Computed values

With PBEsol+D3(BJ), we obtain for CsLiHgSe2 (I-4m2) a volume of 26 Å³ per atom.
With HSE, we obtain for BaInBO3F2 (P63/m) a calculated smallest direct gap of 6.025 eV.
With r2SCAN+D3(BJ)-ATM, we obtain for MgCd2S3 (P3m1) a calculated smallest direct gap of 1.980 eV.
With rev-vdW-DF2, we obtain for TiZrMg2 (#99) a formation energy of 0.0 eV per atom.
Calculations on KSbS (#11) with MACE-MPA-0 (machine-learned potential) yield a volume of 36 Å³ per atom.
Calculations on Au2K6IBr3 (#5) with LDA yield a hole mass (harmonic mean over directions) of 3.506 m_e.
With HSE, we obtain for Na2HgSiS4 (I-42m) (-3% uniaxial strain along [110]) a calculated smallest direct gap of 2.829 eV, an energy relative to the unstrained cell of 4.615 meV/atom and a uniaxial stress, positive in tension of -2.044 GPa.
Calculations on InZnPtRh (#47) with HSE yield a transverse speed of sound in a polycrystal of 2.350 km/s and an elastic Debye temperature of 314.9 K.
Calculations on MgSc2CSn (#123) with r²SCAN yield a lowest optical phonon at the zone centre (negative if imaginary) of 139.2 cm⁻¹.
With r2SCAN+D3(BJ), we obtain for Bi3AsSe6 (#160) a formation energy of -0.3 eV per atom.
With GGA-PBEsol, we obtain for InY3O6 (#146) an electron effective mass of 0.44 electron masses.
Calculations on Fe8SbAs2P (#44) with HSE (remark: doubtful: the cell isn't fully relaxed) yield a formation energy of -0.1 eV per atom.
Calculations on InGa4Al3As8 (R3m) with LDA yield a calculated smallest direct gap of 0.202 eV.
With r²SCAN, we obtain for KInSi (P-6m2) (on the lattice of KGaSi) a density of states within about 0.2 eV of the Fermi level of 0.162 states/eV per atom and a mean Fermi velocity of 3.358 10⁵ m/s.
Calculations on Zn2BeS3 (#160) with mBJ (remark: doubtful) yield an electron effective mass of 0.30 electron masses.
With r²SCAN, we obtain for Au3Pt (#123) a phonon-limited resistivity at 300 K of 4 μΩ cm.